1. Sn for Ge in plane 4 (site 5, with 1 Ge and 3 Si as neighbours) at a contact of amorphous Ti0.50(Si,Ge)0.50 on Si0.5Ge0.5, wide sample 3: r2SCAN (VASP, relaxed, force limit: 0.01, spin orbit: False) segregation energy relative to the bulk 0.0374 eV, ΦBn shift -0.00721 eV, volume expansion caused by the dopant 5.18 Å3
2. P_Si at the a-Ti₀.₅₀(Si,Ge)0.50/Si₀.₅Ge₀.₅ contact (sample 12, plane 3, site 2, neighbours: 2 Ge, 2 Si): r2SCAN (our DFT code, unrelaxed) segregation energy relative to the bulk -0.504 eV, ΦBn shift -0.901 eV